First-principles data

Within PBE, B$_5$N$_2$As$_3$ in Imm2 (on the lattice of B5N2P3) is found to have a mean distance to the nearest neighbour of 1.698 Å and a mean distance from the As site to its 4 nearest neighbours of 1.980 Å. FeCo$_3$ in P4/mmm (+1% biaxial strain in the (100) plane) was studied in PW91, where its density of states within about 0.2 eV of the Fermi level equals 1.073 states/eV per atom, its mean Fermi velocity equals 3.052 10⁵ m/s, its spin polarisation near the Fermi level equals -67.80 % and its largest spin moment on one atom equals 2.629 μB. Within MACE-MPA-0 (machine-learned potential), TiSiC$_2$ in P3m1 is found to have an energy of formation of -0.1 eV per atom. Within PBEsol, Ti$_5$Mo$_2$C$_3$N$_4$ in Cm (-3% biaxial strain in the (001) plane) is found to have a volume of 9 Å³ per atom. KLaSn$_2$O$_6$ in P4/mmm (+2% biaxial strain in the (001) plane) was studied in r2SCAN, where its lattice constant a equals 4.136 Å, its lattice constant c equals 8.074 Å, its density equals 6.149 g/cm³, its mean distance to the nearest neighbour equals 2.202 Å, its shortest distance from O to its first shell of neighbours equals 1.996 Å and its longest distance from O to its first shell of neighbours equals 2.087 Å. Within PBE, Sn$_3$STe$_2$ in P-3m1 (+1% uniaxial strain along [0001]) is found to have an energy relative to the unstrained cell of 0.392 meV/atom and a uniaxial stress, positive in tension of 0.441 GPa. Within SevenNet-0 (machine-learned potential), Pb$_2$HfTiO$_6$ in R3m is found to have an energy relative to the Amm2 structure of 1.24 meV/atom. Within r2SCAN, MoFe2Al in I4/mmm (+2.25% biaxial strain in the (001) plane) is found to have a density of states within about 0.4 eV of the Fermi level of 0.546 states/eV per atom and a largest spin moment on one atom of 2.020 μB.